DFT results

[transition-state theory on r2SCAN+rVV10 (no better than guessing on published processes)] bare NiSi(010), in the setting Pnma, whose b is the shortest axis versus amorphous SiO2 with 4.1 OH per nm², initial uptake of HfCl4 after the inhibitor (dimethylamino)trimethylsilane (100 Pa; a layer with a one-molecule gap in each cell wherever it stays, which leaves NiSi(010) with none), at 10 Pa precursor (remark: this method missed its lab check on sticking probabilities; first steps on ideal surfaces, not a film's selectivity; one patch of a glass that a learned potential made; the slab has a lower form; this approach missed its lab check on selectivity; uptake on NiSi(010) may be too high; uptake on SiO2 may be too high): log10 of the uptake rate on NiSi(010) over that on SiO2 at 150 °C = 1.5, log10 of the uptake rate on NiSi(010) over that on SiO2 at 250 °C = 2.0